## antipolar Pbca phase of ZrO$_2$ with La substituted on 12.5% of the cation sites and 3.12% of the O sites vacant for charge compensation, in-plane lattice fixed to the polar phase's (001) plane at 0% biaxial strain, most stable orientation of this phase, one Zr$_{28}$La$_4$O$_{62}$ special quasirandom structure
r²SCAN results
remark: not checked against measurements; the polar phase is strongly distorted
energy relative to the polar Pca21 film: 3.9 meV per formula unit

## surface reaction CH$_3$CH$_2$OH* → CH$_2$CH$_2$OH* + H* over Rh(111) at a Me-amd coverage of 2.5 per nm², 1.57 nm² cell, Me-amd: N,N'-dimethylacetamidinate
RPBE//rev-vdW-DF2 results
remark: any barrier to entering the layer is left out
energy of the transition state relative to the gas-phase reactant: 1.43 eV

## a-InGaO (In:Ga = 3:1), O atom (bonded to 2 In and 1 Ga; 2.62 Å from the defect) at interstitial H (charge -1; as a hydroxyl; nearest metals Ga at 2.3 Å, In at 2.4 Å, Ga at 2.6 Å, In at 2.6 Å and In at 3.4 Å)
LAK on r2SCAN geometries results
remark: such values missed their lab check; a learned potential made the glass; it may ionize in a larger cell; metals trap two of the electrons, and in HSE06 such forms are almost never as stable as charge +1
quadrupole coupling C_Q of ¹⁷O: 3.48 MHz

## V_Ga near the Si$_3$N$_4$/Al$_{0.25}$Ga$_{0.75}$N interface on the polar faces of Al$_{0.25}$Ga$_{0.75}$N, 3.9-Å depth in Al$_{0.25}$Ga$_{0.75}$N relative to interface 2, (000$\bar{1}$) (N-polar) Al$_{0.25}$Ga$_{0.75}$N face adjoining Si$_3$N$_4$, bonded to 4 N atoms
HSE results
remark: one site in one model
net spin moment (charge state +1): 4 μB
shortest distance across the vacancy, N-N (charge state +1): 3.55 Å
largest Hirshfeld spin of one atom, on N (charge state +1): 0.75 μB

## CH$_2$CHCH* dissociation to C$_2$H$_2$* + CH$_2$* on NiAl(100)-Al
rev-vdW-DF2 results
remark: not checked against measurements
reaction energy (each species adsorbed separately): -0.36 eV

## the aqueous oxidation of the Si-Ge bond of Si(OH)3-Ge(SiH3)3 (a cluster model of SiGe) by HO2⁻, 3 further explicit waters, etchant at 1 mol/L, an alternative to the lowest path found, multistep oxidation
PBE0-D3(BJ)/SMD//B3LYP-D4 results
remark: this method missed its lab check; ωB97M-V's barriers for Ge and SiGe are far above those from measured etch rates
Gibbs energy barrier at 25 °C (largest rise from the reactants or any minimum reached first): 49.4 kJ/mol

## carbon substituted for silicon near the interface of SiO$_2$ with the (1$\bar{1}$00) face of 4H-SiC, in 4H-SiC at 1.3 Å from interface 2, a (3C, 1O)-coordinated site
TASK results
remark: one site in one model; the same calculation in HSE06 missed its lab check
effective correlation energy U (charge 0): 4.16 eV
effective correlation energy U (charge -1): -0.84 eV

## hydroxylated (101) face of α-cristobalite SiO$_2$ with 4.9 OH nm⁻² present as single silanols, loss peak (mostly the O-H stretch of weakly hydrogen-bonded OH bonded to Si; the higher in wavenumber of 2 such) in the infrared difference spectrum (after less before, reacting groups only, field normal to the surface, 20 cm-1 line width) of the step O-SiMe3* + ZrCl4 → O-ZrCl3* + SiMe3Cl (earlier: SiMe3(NMe2) binds at O-H and loses NMe2 as HNMe2), slab model with a cell area of 1.6 nm²
r2SCAN+rVV10 results
remark: such values missed their lab check in r2SCAN+rVV10; the product may have lower forms
harmonic wavenumber: 3744 cm-1

## Al$_2$MgO$_4$ spinel, vanadium atom occupying an Al lattice site
r2SCAN with HSE06 band edges results
remark: such peaks were too low in GaN; this method missed its lab check on levels
emission peak if radiative (electron capture at charge +1): 2.99 eV

## Na-In co-doped wurtzite ZnO with 16.7% Na and 16.7% In on the cation sites, zero pressure, one Zn$_{32}$Na$_8$In$_8$O$_{48}$ SQS, single-domain state
r2SCAN+rVV10 results
remark: not checked against measurements; the gap is narrow, which makes responses unsure
elastic constant C11: 151 GPa
elastic constant C12: 97 GPa
elastic constant C13: 83 GPa
elastic constant C33: 117 GPa
elastic constant C44: 30 GPa

## [MoO$_3$(C$_6$H$_4$O$_2$)]²⁻ + C$_6$H$_6$O$_2$ ⇌ [MoO$_2$(C$_6$H$_4$O$_2$)$_2$]²⁻ + H$_2$O in water, ligand, in any protonation state: catecholate
ωB97M-V/SMD//B3LYP-D4 with 12 explicit outer waters results
remark: not checked against measurements, and ωB97M-V/SMD's mean absolute error on binding constants is 2.5 log units
log10 of the equilibrium constant at 25 °C: 5.5
standard Gibbs energy of reaction at 25 °C: -31.5 kJ/mol

## unsupported (010) nanosheet comprising 6 cationic layers of orthorhombic Pca21-ZrO$_2$, polar axis: c, surface substitution: one O by 2 F, substitutions per face: 1, cell area: 27 Å²
r2SCAN on r2SCAN+rVV10 geometries results
remark: not checked against measurements; the bare film is only metastable
energy change from the bare film (per O replaced by 2 F, taking up HF and giving off H2O, negative if favorable): -2.604 eV

## reaction CH3OH* → CH3* + OH* on Ir(211) precovered with 1.6 hfac per nm², 1.82 nm² cell, hfac: hexafluoroacetylacetonate
rev-vdW-DF2 results
remark: this method missed its lab check on clean surfaces' barriers; the clean surface's cell may differ in width
energy of the transition state less that on the clean surface, both relative to the gas: -0.45 eV

## rock salt GaN with P on 2.08% of the anion sites, variable-cell relaxation to zero stress, Ga$_{48}$PN$_{47}$ supercell
r²SCAN results
remark: not checked against measurements
lattice constant a: 4.242 Å

## HfO2 (Pca21), Ti on Hf's site next to interstitial H, charge +1, C1 symmetry, local vibrational mode: the highest of 3, mainly a stretch of O-H
r²SCAN results
remark: rough, as the stretch pulls hard on its neighbours
harmonic wavenumber: 3475 cm-1
harmonic wavenumber (D in place of the defect's H): 2528 cm-1
harmonic wavenumber (¹⁸O in place of ¹⁶O at an O 0.98 Å from the defect's H): 3464 cm-1

## bare anatase TiO2(101), surface Ti atom (bonded to 5 O, and to F of the adsorbate; 0.7 Å below the adsorbate-free surface's top heavy atom) beside intact adsorbed XeF2, coverage 0.86 per nm²
r2SCAN ΔSCF on r2SCAN+rVV10 geometries results
remark: its lab check passed, but had no case like this; its calibration, in a metal, may not carry over; at best metastable, as a reacted form is lower; less sure for a transition metal in a compound
core-level Ti 2p3/2 binding energy (from the vacuum level of the adsorbate-free surface, calibrated to one measured line): 463.47 eV

## V_O–H complex near the a-La$_2$O$_3$/a-SiO$_2$ interface, 6.1 Å from interface 1 on the amorphous La$_2$O$_3$ side
HSE results
remark: one site in one model; a nearby site is lower; a lower state of another sort isn't counted; a lower structure may be missing; the passivant doesn't stay bonded at the defect; binding against interstitial H probably comes from the glass's unlike sites, not an attraction; its depth differs with its charge; includes a wider rearrangement of the stack; not checked against measurements
binding energy (positive if bound) relative to interstitial H 5.5 Å into the amorphous La2O3 (Fermi level at mid-gap of amorphous La2O3): 0.33 eV

## β-Ga2O3 (C2/m), Cl on O's site next to N on O's site, charge +1, spin 1/2, on the O site with 3 Ga at a mean 1.91 Å and the O site with 3 Ga at a mean 1.87 Å, about C1 symmetry, nucleus: Ga with 3 O at 1.83 to 1.86 Å and 1 N at 1.90 Å, 1.9 Å from the atom with the most spin
r2SCAN on HSE06 geometries results
quadrupole coupling eQVzz/h of ⁶⁹Ga: 13.7 MHz
net spin on the atom (in its Voronoi cell): -0.004 electrons

## Al(CH$_3$)$_2$Cl* dissociation to Al(CH$_3$)Cl* + CH$_3$* on Ni$_2$Al$_3$(10$\bar{1}$1)-Al
RPBE//rev-vdW-DF2 results
activation barrier from the adsorbed reactant: 0.26 eV
energy of the transition state relative to the gas-phase reactant: -0.67 eV

## single C atom on free-standing monolayer 1H-WS$_2$ with two S vacancies, one per face, as close together as possible
RPBE-D3(0) on r2SCAN+rVV10 geometries results
remark: r2SCAN+rVV10 missed the one such barrier measured; bonds of the sheet break open; partly strain, at r2SCAN+rVV10's lattice constant
energy relative to the free atom (at the transition state for passing through): -7.14 eV
energy relative to an adatom on the pristine sheet (at the transition state for passing through): -5.24 eV

## a-InZnO (In:Zn = 1:1), H atom (of a hydroxyl; nearest O at 0.990 and 1.70 Å; its O has Zn at 2.13 Å (which has 4 O), In at 2.24 Å (6 O), In at 2.40 Å (5 O)) at interstitial H (charge +1; as a hydroxyl; nearest metals Zn at 2.2 Å, In at 2.6 Å, In at 2.7 Å, In at 2.7 Å and In at 2.9 Å)
LAK on r2SCAN geometries results
remark: such values missed their lab check, which had only other elements; a learned potential made the glass
quadrupole coupling C_Q of ²H: 0.214 MHz
field-gradient asymmetry η: 0.07

## Os (P6$_3$/mmc), unsupported 1.08-nm-thick nanosheet with (0001) faces, made, 5-atomic-layer slab, ordered F adsorption on the top side at a coverage of 7.7 × 10¹⁴ atoms/cm²
r²SCAN results
height of F above the film's highest atom: 1.93 Å
shortest distance from adsorbed F to Os: 1.93 Å

## H$_2$O_ad + I_ad → HI_ad + OH_ad on HfSi(210) (Si-terminated, b < c < a)
rev-vdW-DF2 results
O-H distance in the transition state (breaking bond): 3.26 Å
H-I distance in the transition state (forming bond): 1.69 Å
magnitude of the transition state's imaginary frequency (rigid slab): 26 cm-1
net Bader charge on the adsorbate in the transition state: -0.71 e
zero-point correction to the forward barrier: -0.17 eV

## reactant-side complex (gas-phase protolysis, IrCl(CO)$_3$ + H$_2$O$_2$ → Ir(OOH)(CO)$_3$ + HCl), calculated as a singlet
ωB97M-V//ωB97X-D3(BJ) results
remark: not checked against measurements
enthalpy at 298 K relative to the separated reactants: -25.2 kJ/mol

## a-GaZnO (Ga:Zn = 2:1), O atom (bonded to 2 Ga and 1 Zn at 1.80 to 2.01 Å), sample 6, generated by quenching, no defect introduced
LAK on r2SCAN geometries results
remark: such values missed their lab check; a learned potential made the glass
quadrupole coupling C_Q of ¹⁷O: 5.45 MHz

## silicon nitride wet-etch step in which aqueous F⁻ with NH$_4$⁺ breaks the Si-N bond of the model cluster Si(OH)$_2$F-NHSiH$_3$, 3 extra explicit H2O, [preassociated etchant] = 1 M, associative mechanism
ωB97M-V/C-PCM//B3LYP-D4 results
remark: this method missed its lab check
Gibbs energy of the reactant complex relative to the separated reactants (25 °C): 8.2 kJ/mol
Gibbs energy of the first transition state relative to the separated reactants (Si-F forms, 25 °C): 25.1 kJ/mol
Gibbs energy of the first intermediate relative to the separated reactants (adduct, 25 °C): 2.3 kJ/mol
Gibbs energy of the second transition state relative to the separated reactants (H transfer, 25 °C): 26.4 kJ/mol
Gibbs energy of the second intermediate relative to the separated reactants (adduct, 25 °C): 8.2 kJ/mol
Gibbs energy of the third transition state relative to the separated reactants (Si-N breaks and H transfer, 25 °C): 7.8 kJ/mol

## amorphous SnO2, reaction Sn-O + CH3OH → Sn-OCH3 + H-O of one molecule with one Sn-O bond, at one 2.28 Å bond picked as typical, with the attacked Sn bonded to 6 O, and the leaving O to 3 Sn at angles of 100° and 136° to the bond, in the product
r2SCAN+rVV10 results
remark: a learned potential made the glass; other bonds change too; the molecule falls apart with no barrier
distance from the attacked Sn to the leaving O: 3.91 Å
distance from the attacked Sn to the molecule's O: 2.27 Å
distance from the molecule's O to the transferred H: 2.65 Å
distance from the leaving O to the transferred H: 0.98 Å

## a Ge vacancy near the interface of GeO2 on Ge(001), 3.5 Å into the Ge from interface 1, at a site bonded to 4 Ge
HSE results
remark: one site in one model; one charge is only metastable; a nearby site is lower; a lower state of another sort isn't counted; not converged with the cell's size; this method missed its lab check
vertical level above valence band of Ge (charge 0 to -1): 0.19 eV
relaxation energy after the vertical transition (charge 0 to -1): 0.25 eV
vertical level above valence band of Ge (charge -1 to 0): -0.33 eV
relaxation energy after the vertical transition (charge -1 to 0): 0.27 eV
mass-weighted displacement ΔQ between the charge states (0/-1): 11.5 amu^½ Å

## 3C-SiC (F$\bar{4}$3m), $\mathrm{Br_{C}}$ defect, defects of charge +1 at 1 × 10²⁰ cm⁻³, no scattering by free electrons or holes
r2SCAN + T-matrix and Boltzmann transport results
remark: this method missed its lab check on dopants that give free carriers; the defect's scattering is probably a little low; may not be converged in the phonon mesh
reduction of the lattice thermal conductivity at 300 K: 60 %
added thermal resistivity at 300 K: 3.0 m K/kW

## Pt(CH2CHCH2)2 adsorbed on Si-terminated PtSi(011) (axes b < a < c) precovered with 3.8 N(CH3)2 per nm², periodic surface cell of 1.58 square nanometres
RPBE//rev-vdW-DF2 results
remark: the same calculation in rev-vdW-DF2 missed its lab check on clean surfaces
adsorption energy (negative if bound): 1.21 eV

## gas-phase ion-pair formation e⁻ + WF5(SMe) → WF5⁻ + SMe⁺ (rearranged) + e⁻
r2SCAN-D4//ωB97X-D3(BJ) results
remark: not checked against measurements
thermochemical threshold energy at 0 K: 8.51 eV

## interstitial N diffusion along the Σ3 (112)[1$\bar{1}$0] symmetric tilt boundary of CsCl-type RuAl
r²SCAN results
remark: not checked against measurements
segregation energy from the same defect in bulk RuAl (negative if bound): -1.01 eV